Computed values

- Os2PbO2Cl6 (space group Immm): HSE06 theoretical energy gap 1.93 eV
- Au2CaGe2 (space group I4/mmm): r²SCAN resistivity–mean free path product along the worst axis 17.0 ×10⁻¹⁶ Ω m²
- FeAl2SnO6 (space group P1), 119Sn Mössbauer spectrum: r²SCAN Sn isomer shift δ (vs. CaSnO3 or SnO2) 0.28 mm/s, quadrupole splitting ΔE_Q of Sn -0.51 mm/s, EFG tensor eigenvalue V_zz for Sn 6.17 ×10²¹ V/m², EFG asymmetry parameter η at the Sn site 0.19
- Al5Ta (space group P6_322): r²SCAN DOS at E_F with SOC 0.53 per eV per atom, cohesive energy E_c including the spin-orbit interaction 4.43 eV atom⁻¹